Computed values

Calculations on NaTlGa2Te4 in I422, tetragonal with GGA-PBEsol yield a bulk elastic modulus of 27 GPa.
With SevenNet-l3i5 (machine-learned potential), we obtain for Y2AsPO8 in I-4m2 a bulk elastic modulus of 128 GPa.
Calculations on Hf5Zr2N7 in Immm, orthorhombic with MACE-MPA-0 (machine-learned potential) yield a bulk elastic modulus of 270 GPa.
With PET-OMat-S+D3(BJ) (machine-learned potential), we obtain for Cu3TaTe3Se in R3m, rhombohedral a bulk elastic modulus of 35 GPa.
With GGA-PBE, we obtain for CuPt-ordered In0.5Ga0.5Sb a bulk elastic modulus of 39 GPa.
Calculations on Cd2SO in P4/mmm, tetragonal with GGA-PBEsol yield a bulk elastic modulus of 103 GPa.
Calculations on ordered K0.75Na0.25H in Pm-3m, cubic with PBEsol+D3 yield a bulk elastic modulus of 16 GPa.
Calculations on ordered In0.75Ga0.25N in P-43m, cubic with GFN1-xTB (tight binding) yield a bulk elastic modulus of 81 GPa.
With EAM (force field), we obtain for TiFeCo2 in Fm-3m, cubic a bulk elastic modulus of 170 GPa.
With SevenNet-0 (machine-learned potential), we obtain for ordered ScInAl1.5Ga0.5O6 in R3, rhombohedral a bulk elastic modulus of 167 GPa.
With PET-OMat-S (machine-learned potential), we obtain for TaNbC in P3m1 a bulk elastic modulus of 220 GPa.
Calculations on Ti3VMn4B4 in Amm2, orthorhombic with SevenNet-l3i5 (machine-learned potential) yield a bulk elastic modulus of 269 GPa.
With GGA-PBEsol, we obtain for cubic perovskite BaTiO3 a bulk elastic modulus of 177 GPa. In the lab, it shows a bulk modulus of 200 GPa (cubic perovskite).
Calculations on ScAlO3 in R3c, rhombohedral with MACE-MPA-0 (machine-learned potential) yield a bulk elastic modulus of 180 GPa. Measurements on ScAlO3 (orthorhombic perovskite, Pnma) find a bulk modulus of 232 GPa (298 K).
With SevenNet-l3i5 (machine-learned potential), we obtain for MgSnBi2 in R3m, rhombohedral a bulk elastic modulus of 24 GPa.
Calculations on GaSb with PBE+D4 (remark: doubtful: the k-mesh, or the interpolation on it, may be too coarse) yield a bulk elastic modulus of 45 GPa. When it is measured, the bulk modulus is 56.5 GPa.